Hf3S2Se2Te2 (C2), 2D slab, 2 layers by rev-vdW-DF2 (remark: doubtful: the gap is so narrow that the bands may be inverted) -> harmonic average of the effective mass of holes over crystal directions 0.184 m0
TaPd2 (Immm), Ti_Ta, 1 in 9 by vdW-DF2 -> average DOS within approximately ±0.4 eV of the Fermi level 0.676 states/eV per atom
ZrCuSiAs (P4/nmm) by SOGGA -> atomic volume 15.6 Å³ per atom
Sr2CaI6, neutral I vacancy (next to 3 Sr) in a sheet, 45-atom cell by mBEEF (remark: doubtful) -> electron affinity (EA) 3.08 eV
SrNiSn2Ge (I4mm) by HSE03 -> average DOS within approximately ±0.4 eV of the Fermi level 0.280 states/eV per atom
Bi4Sb2Se3Te6 (P3m1) by HSE06+D3(BJ) -> theoretical largest E_g near the Fermi energy 0.676 eV, theoretical energy gap between occupied and unoccupied states 0.676 eV
Cd3Zn2S5 (Imm2), (1 0 0) slab, 7.9 Å film by PBEsol -> electron affinity (EA) 4.11 eV
manganese silicon telluride (Mn3Si2Te6) (P-31c), neutral V_Mn (site 2 of 2), 44-atom cell by r2SCAN (remark: not the ground state) -> average outward relaxation of the first-neighbor shell around the defect 0.111 Å, maximum host-atom displacement 0.431 Å